We ran r2SCAN+rVV10 on AgMnTiS4 (Imma) (+3% biaxial strain in the (001) plane) and found that its electronic DOS in a window of about ±0.4 eV centered on the Fermi energy is 0.318 states/eV per atom and its maximum local spin moment is 3.812 μB.

When Al₄CoNb₂ (Cm, monoclinic) (spins alternating (110) planes) is calculated with r2SCAN+rVV10, the electronic DOS in a window of about ±0.4 eV centered on the Fermi energy is 0.368 states/eV per atom and the maximum local spin moment is 1.579 μB.

When SnZnTi₆ (P4/mmm, tetragonal) is calculated with vdW-DF3-opt1, the electronic DOS in a window of about ±0.4 eV centered on the Fermi energy is 1.343 states/eV per atom.

We ran DFT-r2SCAN on Al₄NiCo₅Ti₂ (I4/mmm, tetragonal) (+1.5% uniaxial strain along [001], other dimensions held) and found that its electronic DOS in a window of about ±0.4 eV centered on the Fermi energy is 0.694 states/eV per atom, its E(ε) − E(0) is 2.459 meV atom⁻¹ and its uniaxial tensile stress (negative in compression) is 3.741 GPa.

When MoNbO₅ (Pmma, orthorhombic) (on the lattice of IrMoO5) is calculated with DFT-r2SCAN, the electronic DOS in a window of about ±0.4 eV centered on the Fermi energy is 0.268 states/eV per atom.

When Ru₃Ir₃W₂ (P-3m1, trigonal) (on the lattice of Nb2Ir3Ru3) is calculated with DFT-HSE06, the electronic DOS in a window of about ±0.4 eV centered on the Fermi energy is 0.338 states/eV per atom.

When MoTi₂HfC₂N₂ (C2, monoclinic) (C2 order) is calculated with DFT-r2SCAN, the electronic DOS in a window of about ±0.4 eV centered on the Fermi energy is 0.342 states/eV per atom and the energy relative to the Imm2 ordering is -8.759 meV atom⁻¹.

When GaIn₂PtZr₄ (I4mm, tetragonal) is calculated with DFT-PBEsol, the electronic DOS in a window of about ±0.4 eV centered on the Fermi energy is 0.703 states/eV per atom, the G_H is 52.28 GPa, the VRH Young's modulus is 136.5 GPa, the energy relative to the I4/mmm ordering is 0.538 meV atom⁻¹, the ν (Hill average) is 0.305 and the aggregate compressional wave velocity V_P is 4.528 km s⁻¹.

When Fe₅NbHf₄ (P4/mmm, tetragonal) (spins alternating (100) planes) is calculated with DFT-r2SCAN, the electronic DOS in a window of about ±0.4 eV centered on the Fermi energy is 0.494 states/eV per atom and the maximum local spin moment is 1.330 μB.

When Ti3B2O (C2/m) is calculated with DFT-PBEsol, the electronic DOS in a window of about ±0.4 eV centered on the Fermi energy is 0.293 states/eV per atom, the G_H is 116.7 GPa, the VRH Young's modulus is 295.0 GPa, the ν (Hill average) is 0.264, the aggregate compressional wave velocity V_P is 8.734 km s⁻¹ and the shear sound speed (polycrystalline) is 4.949 km s⁻¹.

We ran TASK on AlW₂ZrC₂ (P6₃/mmc, hexagonal) and found that its electronic DOS in a window of about ±0.4 eV centered on the Fermi energy is 0.418 states/eV per atom.

We ran DFT (LDA) on VMn₃Ag₃Se₈ (R-3m, rhombohedral) and found that its electronic DOS in a window of about ±0.4 eV centered on the Fermi energy is 0.629 states/eV per atom, its spin polarization around the Fermi energy is 12.21 % and its maximum local spin moment is 3.353 μB.